Calculated properties

At the LAK on r²SCAN geometries level, an In atom (with a share of the trapped electrons; neighbours O at 2.10, 2.13, 2.21 and 2.36 Å; nearest metal In at 2.86 Å; 2.94 Å from the defect) at interstitial H (charge -1; as a hydroxyl; nearest metals In at 2.6 Å, Zn at 2.6 Å, Zn at 2.6 Å, In at 2.7 Å and In at 2.8 Å) in amorphous In-Ga-Zn-O (In:Ga:Zn = 2:1:2) (remark: such values missed their lab check, which had only other elements; a learned potential made the glass; it may ionize in a larger cell; metals trap two of the electrons, and in HSE06 such forms are almost never as stable as charge +1) shows an indium-115 quadrupolar coupling C_Q of 174 MHz and an asymmetry parameter η of the electric field gradient tensor of 0.14.